Calculated properties

## tungsten sulfide WS2, nanosheet
r2SCAN results
ionisation energy: 5.91 eV